Simulation summary

Formula, Symmetry, System, Theory, Remark, ΔEB(Lu 4d) relative to Lu_Hf (q = -1) [eV]
monoclinic hafnium oxide, P21/c, "C_O-Lu_Hf complex, charge +3, on the O site with 3 Hf at 2.04 to 2.14 Å, atom: Lu with 6 O at 2.11 to 2.29 Å, part of the defect", HSE06 ΔSCF on r²SCAN geometries, "such values missed their lab check, which had only other elements", 1.13